Computed values

According to r2SCAN, tetragonal TiMoAl<sub>2</sub> (P4/mmm, No. 123) has a mean Ti Bader volume of 10.7 Å^3, a mean Mo Bader volume of 22.3 Å^3 and a mean Al Bader volume of 14.2 Å^3.
At the r²SCAN+rVV10 level, tetragonal Ba<sub>2</sub>CaAu<sub>3</sub>Bi<sub>4</sub> (P-4m2, No. 115) shows an unscreened Drude plasma energy of 3.52 eV, a minimum Drude plasma frequency over polarization directions of 1.26 eV, a lowest plasmon frequency of 10.82 eV, a solar energy absorption of an opaque layer of 52 %, a visible light transmittance of a 10 nm film of 29 % and a hyperbolic bandwidth of 0.15 eV.
According to r²SCAN+rVV10, monoclinic Rb<sub>3</sub>Cr<sub>2</sub>NpSe<sub>6</sub> (C2/m, No. 12) has a Rb 4p electron count per atom (filled states) of 6.0, a centroid of the occupied Rb 4p PDOS (E<sub>VBM</sub> = 0) of -12.11 eV, a Cr 3d electron count per atom (filled states) of 4.7, a centroid of the occupied Cr 3d PDOS (E<sub>VBM</sub> = 0) of -2.63 eV, a Np 6d electron count per atom (filled states) of 2.0 and a Np 5f electron count per atom (filled states) of 4.2.
According to r2SCAN, monoclinic TaNi<sub>6</sub>Cu<sub>5</sub> (P2/m, No. 10) has a volume of 11 Å³/atom.
According to r²SCAN+U, monoclinic Co<sub>2</sub>Nb<sub>2</sub>O<sub>7</sub> (C2/m, No. 12) has a Nb quadrupolar coupling magnitude of 29.1 MHz and a highest nuclear quadrupole resonance frequency of niobium of 4.75 MHz.
According to r²SCAN+U+rVV10, monoclinic TlCdMnCl<sub>5</sub> (C2/c, No. 15) has an E(VB) − E(VB−1) in the spin channel of the valence-band maximum of 0.00 eV.
According to r2SCAN, Sr2F5 (Ibam) has a 4d-projected local density of states at the Fermi level per eV per strontium atom of 0.003 and a 2p-projected local density of states at the Fermi level per eV per fluorine atom of 0.13.
According to r²SCAN+rVV10, monoclinic C<sub>10</sub>H<sub>6</sub>Br<sub>2</sub>Cl<sub>4</sub>CuN<sub>2</sub> (C2/c, No. 15) has a nearest-neighbour bond length d(Cu–Cl) of 2.24 angstrom.
At the r2SCAN level, Ba2LaPdO6 (Fm-3m) shows an average on-site plus induced spin moment μ<sub>s</sub> per Pd of 1 μ_B.
According to r2SCAN, Gd2O2Se (P63/mmc) has an electron effective mass in the ab plane of 0.87 m_e and an electron effective mass along c of 0.93 m_e.
At the r2SCAN level, rhombohedral Sc<sub>3</sub>Mn<sub>2</sub>Co<sub>7</sub> (R-3m, No. 166) shows a Bader partial charge averaged over Sc sites of 1.52 e, a Bader partial charge averaged over Mn sites of 0.05 e and a Bader partial charge averaged over Co sites of -0.67 e.
According to r²SCAN+rVV10, monoclinic PbThF<sub>6</sub> (P2/c, No. 13) has an enthalpy of formation of -3.8 eV/atom.
According to r2SCAN, monoclinic PdAsO<sub>4</sub> (C2/c, No. 15) has a hull distance of 116 meV per atom, an atomisation energy per atom of 3.87 eV/atom and a calculated density of 4.57 g cm⁻³.
At the r²SCAN+rVV10 level, Cs6Au2I3Br (C2/m) shows a volume of 51 Å³/atom.
According to r2SCAN, monoclinic MnGeOTe (P2<sub>1</sub>/m, No. 11) has a m*<sub>h</sub>,b of 0.17 m_e, a hole effective mass along [100] of 0.49 m_e and a m<sub>h</sub>* along c of 9.1 m_e.
At the r2SCAN level, orthorhombic La<sub>2</sub>NiIr (Amm2, No. 38) shows a modulus of elasticity in shear of 19.3 GPa, an E of 53.4 GPa, a Poisson coefficient of 0.38, a calculated density of 9.38 g cm⁻³, a bulk modulus −V(∂P/∂V) of 73.5 GPa and a universal anisotropy of 0.97.